Compound; Symmetry; Case; Theory; Remark; Substitution energy [eV]
tetragonal LaRh2GaGe; I4mm, No. 107; Cu-on-Ga substitution, 1 in 5; r²SCAN+SOC; doubtful: it includes the strain energy of another functional's geometry; 1.41
trigonal Ba3MnSb2O9; P-3m1, No. 164; Mo-on-Sb substitution, 1 in 4; DFT-PBEsol; -; -1.74
hexagonal CaIrO3; P6322, No. 182; Cr-on-Ir substitution, 1 in 6; DFT-r2SCAN; -; -4.41
cubic UGa3; Pm-3m, No. 221; Pb-on-Ga substitution, 1 in 24; DFT-r2SCAN; doubtful: it includes the strain energy of another functional's geometry; 0.74
Zr6CI12; R-3; Cl substituting for I (3-fold site), 1 in 24; DFT-PBEsol; -; -0.76
trigonal CdHg2Zn3S6; P3m1, No. 156; Bi-on-Zn substitution (site 1 of 3), 1 in 12; SevenNet-0 (machine-learned potential); -; 1.38
tetragonal Sc3Ni2Ga; P4/mmm, No. 123; Co-on-Ni substitution, 1 in 8; DFT-HSE06; -; 0.81
rhombohedral BaBiO3; R-3; Se substituting for O, 1 in 18; r²SCAN+D3(BJ); doubtful: it includes the strain energy of another functional's geometry; 2.94
hexagonal Ti2ZnN; P63/mmc, No. 194; Mg-on-Ti substitution, 1 in 16; SOGGA11; doubtful: it includes the strain energy of another functional's geometry; 1.68
tetragonal Rb2VF4; I4/mmm, No. 139; Cs-on-Rb substitution, 1 in 8; DFT-PBEsol; -; 0.04
tetragonal PtS; P42/mmc, No. 131; Sc-on-Pt substitution, 1 in 16; optB86b-vdW; doubtful: it includes the strain energy of another functional's geometry; -2.52
triclinic Ti2Ta2C3; P-1, No. 2; Sn-on-Ta substitution, 1 in 8; DFT-PBEsol; -; 5.05
CrRh3; P-6m2; Ni substituting for Rh (next to 3 Cr and 9 Rh), 1 in 27; PET-OMat-S (machine-learned potential); -; 0.37
orthorhombic Sr2CuO3; Immm, No. 71; H-on-O substitution (next to 1 Cu), 1 in 15; N12; -; 3.33
cubic BaZrO3; Pm-3m; Na substituting for Ba, 1 in 8; DFT-PBEsol; -; 4.83
chalcopyrite ZnSnAs2; I-42d, No. 122; Mn-on-Zn substitution, 1 in 8; WC; doubtful: it includes the strain energy of another functional's geometry; 0.76
tetragonal La10Sn4O3; I4/mmm, No. 139; Al-on-Sn substitution (9-fold site), 1 in 8; DFT-PBEsol; -; 1.43
InAl5P4Sb2; P1; Te substituting for P (site 2 of 4), 1 in 12; DFT-HSE06; doubtful: it includes the strain energy of another functional's geometry; 1.31
tetragonal Mg4ScRh5; P4/mmm, No. 123; Al-on-Mg substitution (next to 5 Mg, 8 Rh and 1 Sc), 1 in 16; DFT-HSE06; -; -1.63
monoclinic PbS; P21/m, No. 11; Au-on-Pb substitution (6-fold site), 1 in 16; SevenNet-0 (machine-learned potential); -; 1.06
hexagonal Mg2Sc3Ni3; P63/mcm, No. 193; Co-on-Ni substitution, 1 in 12; DFT-HSE06; -; 1.19
tetragonal Al2CS; P-4m2, No. 115; As-on-C substitution, 1 in 8; DFT-PBEsol; doubtful; -0.41
MgTaPd6; P4/mmm; In substituting for Mg, 1 in 4; TM; doubtful: it includes the strain energy of another functional's geometry; -0.30
1T-HfTe2; -; Na-on-Hf substitution, 1 in 9; rVV10; -; 1.90
alpha-PbO2-type GeO2; -; Au-on-Ge substitution, 1 in 16; DFT-r2SCAN; -; 7.00
CsCl-type RuAl; -; W-on-Al substitution, 1 in 16; r²SCAN+SOC; -; 0.28
rhombohedral Hf3Zr4TiN8; R-3m, No. 166; C-on-N substitution (next to 3 Hf and 3 Zr), 1 in 16; SevenNet-0 (machine-learned potential); -; 1.43
tetragonal Mg2AuSn; P4/mmm, No. 123; Ag-on-Au substitution, 1 in 8; DFT-PBEsol; -; 0.72
Ti10Ge7; P-31m; Mn substituting for Ti (site 2 of 3), 1 in 20; MACE-MPA-0 (machine-learned potential); -; 1.28
monoclinic Ca3Ga5; P21/m, No. 11; Zn-on-Ga substitution (site 1 of 3), 1 in 20; PET-OMAD-S (machine-learned potential); -; 0.51
orthorhombic TiNbGaAl; Pmmm, No. 47; Mn-on-Ti substitution, 1 in 8; DFT-PBEsol; -; 1.09
trigonal Be3CdZn2Te6; P3m1, No. 156; As-on-Te substitution (site 2 of 6), 1 in 24; r²SCAN+rVV10; doubtful: it includes the strain energy of another functional's geometry; 0.93